Calculated properties

| Formula | Symmetry | Case | Theory | Mean radial shift ⟨Δr⟩ of the defect's first neighbours (negative if inward) [Å] | Maximum host-atom displacement Δr_max [Å] |
|---|---|---|---|---|---|
| H6 Li1 Na2 Rh1 | P-3m1, no. 164 | neutral Li antisite on the Na site, supercell of 60 atoms | DFT (r2SCAN) | -0.061 | 0.095 |
| Sn3Ge7Si2 | C2 | neutral Sn vacancy (next to 2 Ge and 2 Sn), 36-atom cell | DFT (r2SCAN) | -0.314 | 0.613 |
| Zr2NbPt9 | P4/mmm | neutral Nb-on-Pt antisite (site 2 of 4), 24-atom cell | DFT (r2SCAN) | 0.007 | 0.068 |
| Cu2 Mn1 S4 Zr1 | Fmm2, no. 42 | neutral vacancy on the Cu sublattice, supercell of 32 atoms | DFT-PBEsol | -0.020 | 0.106 |
| Al2 Fe1 Mn1 | I-4m2, no. 119 | neutral vacancy on the Al sublattice (site 1 of 2), supercell of 36 atoms | DFT (r2SCAN) | -0.026 | 0.133 |
| La5 S8 Y3 | R-3m, no. 166 | neutral vacancy on the Y sublattice, supercell of 32 atoms | DFT (r2SCAN) | 0.097 | 0.105 |
| manganese ditelluride | Cmcm, no. 63 | neutral vacancy on the Mn sublattice, supercell of 24 atoms | rVV10 | -0.118 | 0.195 |
| Pd4 Ru1 Ti3 | P4/mmm, no. 123 | neutral Ti antisite on the Ru site, supercell of 32 atoms | DFT (r2SCAN) | 0.004 | 0.128 |